Calculated properties

1. InN (indium mononitride) in F-43m, (110) surface, 7.0 Å thick film: PBEsol CBM depth below vacuum 4.71 eV; vs experiment: InN (P63mc): electron affinity 5.7 eV
2. HfTiS2Se2 in Pm, sheet, 1 layer: PBE+D3(BJ) valence band maximum below the vacuum level 5.46 eV
3. B6N3As2P in P31m, (10-10) surface, 13.4 Å film: PBE average nearest-neighbor distance 1.669 angstrom, geometric slab thickness excluding atomic radii 12.82 angstrom, minimum atomic pair distance r_min 1.458 angstrom
4. Pb4CdSTe4(11-20) surface in R3m, 4.4 Å thick film: r²SCAN CBM depth below vacuum 3.52 eV
5. Sc2SeTe2 in R3m, isolated sheet, 2-layer: PBE+D3(BJ) (remark: doubtful) valence band maximum below the vacuum level 5.10 eV
6. ordered Zn0.5Hg0.5Te in P-4m2: RPBE compression modulus 37 GPa
7. TaMoSe4 in P-6m2, neutral Se vacancy (next to 3 Ta), 24-atom cell: optB88-vdW (remark: doubtful) DOS within ~0.4 eV of EF 0.342 states/eV per atom
8. MgZnF4 in Cmmm, (100) surface, 12.9 Å film: LDA average nearest-neighbor distance 1.939 angstrom, geometric slab thickness excluding atomic radii 12.35 angstrom, minimum atomic pair distance r_min 1.876 angstrom
9. TaSiC2 in P3m1, Nb-for-Ta substitution (NbTa) (site 1 of 2), at a (0001) biaxial strain of +1.5% (ordered structure's axes), site fraction 1/8: PET-OMat-S (machine-learned potential) substitution energy 0.26 eV
10. ordered In0.5Al0.25Ga0.25Sn2P in P-6m2: LAK calculated bandgap 0.00 eV
11. tetragonal lanthanum carbide(001) surface in I4/mmm, 13.1 Å thick film: PBEsol average nearest-neighbor distance 1.710 angstrom, geometric slab thickness excluding atomic radii 11.01 angstrom, minimum atomic pair distance r_min 1.288 angstrom
12. LiAl5O8 in Pmna: MACE-MPA-0 (machine-learned potential) G_VRH 118.6 GPa, Hill-averaged Young's modulus 297.0 GPa
13. Li3As (trilithium arsenide) in P6/mmm, (11-20) surface, 6.8 Å thick film: PBE CBM depth below vacuum 3.28 eV
14. MnZnO2 in P1, neutral Zn vacancy (site 2 of 2), 32-atom cell, from the pure elements: PBE E_form 1.91 eV
15. zincblende cadmium(II) selenide(110) surface, 8.6 Å thick film: bond-order (force field) surface energy per unit area 0.75 J m⁻²
16. TiNbCo6 in P4/mmm: PBEsol mean atomic volume 11.2 Å³ per atom
17. Si6Ge5C in P1: GFN1-xTB (tight binding) ΔE_mix vs. Imm2 SiGe and Imm2 SiC 49.50 meV per atom
18. InI (indium monoiodide) in Cmcm, Te-for-I substitution (TeI), 1 out of 12: rev-vdW-DF2 substitution energy 1.59 eV
19. ordered W0.5Mo0.5Se2 in C2/m, vanadium-for-Mo substitution, 1 out of 4: PBE+D3(BJ) (remark: doubtful: the moment doesn't fit the electron count, so bands are partly filled on this k-mesh) total spin magnetic moment of the cell 0.656 μ_B, largest atomic spin magnetic moment 0.256 μ_B
20. SbGaSe2S in Pm: PBE+D3(BJ) mean bond length at the S site for 3-fold coordination 2.529 angstrom
21. fcc gold(111) surface, 9.5 Å thick film: PET-MAD-S 1.6 (machine-learned potential) surface energy per unit area 0.84 J m⁻²; vs experiment: Au (Fm-3m): mean surface energy 1.41 J/m² (near melting point)
22. ordered In0.5Ga0.5AlSe3 in R3: PBEsol (remark: doubtful: the gap is so narrow that the bands may be inverted) me* 0.05 m_0
23. ordered In0.25Al0.75As0.25Sb0.75 in R3m: PET-OMat-S+D3(BJ) (machine-learned potential) ΔHf -0.09 eV/atom
24. Fe4Mn2CoPt in P4/mmm: PET-OMat-S (machine-learned potential) compression modulus 182 GPa
25. Rb3KHg2O4 in Amm2: PBEsol ΔE_mix vs. I4/mmm K2HgO2 and I4/mmm Rb2HgO2 5.243 meV per atom
26. YScIn2N4(010) surface in C2/m, 6.7 Å thick film: PBE average nearest-neighbor distance 2.163 angstrom, geometric slab thickness excluding atomic radii 5.470 angstrom, minimum atomic pair distance r_min 2.099 angstrom
27. In4Ga2P3As3 in Cm: PET-OMat-S (machine-learned potential) ΔHf -0.25 eV/atom
28. YSc4N5(100) surface in C2/m, 14.1 Å thick film: PBE CBM depth below vacuum 3.49 eV
29. PbCdSe2(100) surface in Pmn21, 6.1 Å thick film: PBEsol calculated direct band gap 0.732 eV
30. fcc metallic silver, substitutional Cu atom (CuAg), 1 out of 27: r2SCAN+rVV10 (remark: doubtful) DOS within ~0.4 eV of EF 0.269 states/eV per atom
31. MoReS2Te2 in Cm: r2SCAN+rVV10 (remark: doubtful: it includes the strain energy of another functional's geometry) ΔHf -0.38 eV/atom
32. Al4N3P in Pm, Si-for-N substitution (SiN) (site 1 of 3), at a (001) biaxial strain of +1.5% (ordered structure's axes), site fraction 1/12: RPBE (remark: doubtful: it includes the strain energy of another functional's geometry) substitution energy 4.38 eV